HISS + one-dimensional multiphonon theory with HSE06 coupling predicts that a B-on-Hf substitution in monoclinic HfO2 (P21/c) (total magnetic moment 2 μB for q = +1 and 1 μB for q = 0) (remark: it has rearranged away from the named sites; the same atoms are lower as another defect; the host also self-traps holes; near or past the s-wave limit, so it only shows fast capture; such values missed their lab check badly, and real capture can be far faster) has a direct multiphonon hole capture cross-section at 300 K, charge state 0 of 8.7e-15 cm².